DFT results

Within r²SCAN+U+rVV10, thallium iron bromide (TlFeBr5) (P-1) is found to have a modulus of the Fe atomic spin moment with SO coupling of 3.86 μB.
copper mercury fluoride (CuHgF3) (P-1) was studied in r²SCAN, where its modulus of the Cu atomic spin moment with SO coupling equals 0.75 μB.
K2SrNpBr8 (P2/m) was studied in r²SCAN+rVV10, where its modulus of the Np atomic spin moment with SO coupling equals 2.82 μB and its total spin moment M_spin with spin–orbit coupling (SOC) equals 2.88 μB per formula unit.
MgCoSn2V3P6O24 (P1) was studied in r²SCAN+U, where its modulus of the Co atomic spin moment with SO coupling equals 2.62 μB and its total spin moment M_spin with spin–orbit coupling (SOC) equals 2.00 μB per formula unit.
Rb2LiCmI6 (Fm-3m) was studied in r²SCAN+rVV10, where its abs(ms) on Cm (SOC) equals 6.64 μB.
Within r²SCAN+U, uranium plutonium chloride (UPuCl6) (R-3) is found to have a modulus of the U atomic spin moment with SO coupling of 2.58 μB, a modulus of the Pu atomic spin moment with SO coupling of 4.60 μB and a total spin moment M_spin with spin–orbit coupling (SOC) of 7.75 μB per formula unit.
francium copper fluoride (FrCuF3) (I4/mcm) was studied in r²SCAN, where its modulus of the Cu atomic spin moment with SO coupling equals 0.70 μB.
Within r²SCAN, the Co-Rh-Ir compound CoRh6Ir5 (Immm) is found to have a modulus of the Co atomic spin moment with SO coupling of 2.06 μB.
Within r²SCAN+U, magnesium scandium tungsten oxide (Mg2ScWO6) (P1) is found to have a modulus of the W atomic spin moment with SO coupling of 0.39 μB.
VFrOF3 (Pbam) was studied in r²SCAN+U, where its modulus of the V atomic spin moment with SO coupling equals 0.73 μB.
the V-Rh-Pt compound V2RhPt5 (Pbam) was studied in r²SCAN, where its modulus of the V atomic spin moment with SO coupling equals 1.56 μB, its modulus of the Rh atomic spin moment with SO coupling equals 0.51 μB, its modulus of the Pt atomic spin moment with SO coupling equals 0.15 μB and its total spin moment M_spin with spin–orbit coupling (SOC) equals 2.08 μB per formula unit.
cesium potassium osmium oxide (Cs3K2OsO6) (C2/m) was studied in r²SCAN, where its modulus of the Os atomic spin moment with SO coupling equals 0.40 μB and its total spin moment M_spin with spin–orbit coupling (SOC) equals 0.93 μB per formula unit.